Within LDA, 33R-SiC in #160 (-3% uniaxial strain along [1-100]) (remark: doubtful) is found to have a strain energy of 14.08 meV per atom.

AlW3Mo4 in P2 (+3.6% shear strain between [010] and [100]) was studied in PET-MAD-S 1.6 (machine-learned potential), where its strain energy equals 6.359 meV per atom and its shear component of the stress tensor equals 3.650 GPa.

SrGa2 in P6/mmm (+0.8% uniaxial strain along [1-100]) was studied in PET-OMAD-S (machine-learned potential), where its strain energy equals 0.417 meV per atom and its tension-positive uniaxial stress equals 0.652 GPa.

ordered GaSe₀.₅S₀.₅ in #187 (-1.5% biaxial strain in the (0001) plane) was studied in PBE+D3(BJ), where its strain energy equals 4.421 meV per atom and its avg. in-plane stress (+ = tension) equals -1.952 GPa.

Within non-SCC DFTB (tight binding), α-cristobalite SiO2 in P41212 (+2.25% shear strain between [110] and [001]) is found to have a strain energy of 1.515 meV per atom and a shear component of the stress tensor of 1.604 GPa.

Within PBE+D3(BJ), CuHFCl in R3m (+2% biaxial strain in the (0001) plane) is found to have a strain energy of 3.904 meV per atom and an avg. in-plane stress (+ = tension) of 1.747 GPa.

Within MACE-MPA-0+D3(BJ) (machine-learned potential), SnTiHf₂S₈ in #8 (+3% biaxial strain in the (100) plane) is found to have a strain energy of 18.60 meV per atom and an avg. in-plane stress (+ = tension) of 4.483 GPa.

Within PBE+D3(BJ), tetradymite-type Sb2SeTe2 in R-3m (-0.8% biaxial strain in the (0001) plane) is found to have a strain energy of 0.955 meV per atom and an avg. in-plane stress (+ = tension) of -0.641 GPa.

W₃NbSe₈ in #44 (-4.5% uniaxial strain along [001], other dimensions held) was studied in PBE+D3(BJ), where its strain energy equals 27.12 meV per atom and its tension-positive uniaxial stress equals -9.918 GPa.

V₃Al₃N₈ in #174 (+1.5% shear strain between [1-100] and [0001]) was studied in PET-OMat-S (machine-learned potential), where its strain energy equals 0.371 meV per atom and its shear component of the stress tensor equals 0.629 GPa.

rock-salt NbC in #225 (+0.75% biaxial strain in the (001) plane) was studied in PET-OMat-S (machine-learned potential), where its strain energy equals 2.522 meV per atom and its avg. in-plane stress (+ = tension) equals 4.598 GPa.

MgCsF₃ in #221 (+1.6% biaxial strain in the (001) plane) was studied in PBE, where its strain energy equals 2.342 meV per atom and its avg. in-plane stress (+ = tension) equals 1.480 GPa.

Within CHGNet 0.3.0 (machine-learned potential), Hg-1223 (Cu₃Ca₂Ba₂HgO₈) (+0.75% biaxial strain in the (100) plane) is found to have a strain energy of 0.661 meV per atom and an avg. in-plane stress (+ = tension) of 0.853 GPa.

Within PET-MAD-S 1.6 (machine-learned potential), ordered GaSb₀.₅As₀.₅ in #115 (+2.25% shear strain between [100] and [001]) is found to have a strain energy of 2.109 meV per atom and a shear component of the stress tensor of 1.106 GPa.

Within r²SCAN, PbSnSi₂Ge₄ in #82 (+1% biaxial strain in the (001) plane) is found to have a strain energy of 1.718 meV per atom and an avg. in-plane stress (+ = tension) of 1.171 GPa.

Within rev-vdW-DF2, h-BN in P63/mmc (+0.5% biaxial strain in the (0001) plane) is found to have a strain energy of 1.394 meV per atom and an avg. in-plane stress (+ = tension) of 5.275 GPa.

Ta₃C₂Si in #194 (-1% biaxial strain in the (0001) plane) was studied in PET-OMat-S (machine-learned potential), where its strain energy equals 3.086 meV per atom and its avg. in-plane stress (+ = tension) equals -3.921 GPa.

Within PBEsol, CuAlC2O6 in R-3 (+1.5% biaxial strain in the (0001) plane) is found to have a strain energy of 3.697 meV per atom and an avg. in-plane stress (+ = tension) of 4.294 GPa.

Within PBE+D3(BJ), ordered In₀.₇₅Ga₀.₂₅Se in #156 (-2% uniaxial strain along [1-100]) is found to have a strain energy of 2.075 meV per atom and a tension-positive uniaxial stress of -1.189 GPa.

CuAu-ordered Ga₀.₅Al₀.₅N (-0.5% biaxial strain in the (110) plane) was studied in SevenNet-l3i5 (machine-learned potential), where its strain energy equals 0.417 meV per atom and its avg. in-plane stress (+ = tension) equals -1.203 GPa.

AuCdP₃ in #12 (-2% biaxial strain in the (010) plane) was studied in SevenNet-0 (machine-learned potential), where its strain energy equals 3.177 meV per atom and its avg. in-plane stress (+ = tension) equals -1.282 GPa.

Within PET-OMAD-S (machine-learned potential), wurtzite CdSe in P63mc (+2.4% biaxial strain in the (0001) plane) is found to have a strain energy of 8.091 meV per atom and an avg. in-plane stress (+ = tension) of 1.896 GPa.

Within LDA, B2 RuTi (+3% uniaxial strain along [001]) (remark: doubtful) is found to have a strain energy of 13.29 meV per atom.

Within vdW-DF-C09, 2H-GaSb (-0.5% biaxial strain in the (0001) plane) is found to have a strain energy of 0.586 meV per atom and an avg. in-plane stress (+ = tension) of -0.643 GPa.

VNbTi₂N₄ in #12 (+2.4% biaxial strain in the (001) plane) was studied in PET-MAD-S 1.6 (machine-learned potential), where its strain energy equals 17.07 meV per atom and its avg. in-plane stress (+ = tension) equals 11.39 GPa.

Within PET-OMat-S (machine-learned potential), SnCuAg₂ in #11 (+2.4% biaxial strain in the (001) plane, other dimensions held) is found to have a strain energy of 10.82 meV per atom and an avg. in-plane stress (+ = tension) of 3.794 GPa.

FeSeS in Pmn21 (+2.4% biaxial strain in the (100) plane) was studied in PBEsol, where its strain energy equals 15.71 meV per atom and its avg. in-plane stress (+ = tension) equals 7.081 GPa.

Li₈GeO₆ in #185 (+0.5% uniaxial strain along [1-100]) was studied in PET-OMat-S (machine-learned potential), where its strain energy equals 0.088 meV per atom and its tension-positive uniaxial stress equals 0.589 GPa.

ordered In₀.₅Al₀.₅Sb in #115 (-1.5% biaxial strain in the (001) plane) was studied in PBE, where its strain energy equals 3.110 meV per atom and its avg. in-plane stress (+ = tension) equals -1.025 GPa.

Within MACE-MPA-0 (machine-learned potential), ordered In₀.₅Ga₀.₅P₀.₅As₀.₅ in #156 (-1.6% biaxial strain in the (0001) plane) is found to have a strain energy of 5.108 meV per atom and an avg. in-plane stress (+ = tension) of -2.065 GPa.

Within MACE-MPA-0 (machine-learned potential), tiemannite (HgSe) (+2.4% biaxial strain in the (111) plane, other dimensions held) is found to have a strain energy of 10.31 meV per atom and an avg. in-plane stress (+ = tension) of 2.140 GPa.

Within PBEsol, AlGaScY₂N₅ in #8 (+0.75% uniaxial strain along [100]) is found to have a strain energy of 0.501 meV per atom and a tension-positive uniaxial stress of 1.995 GPa.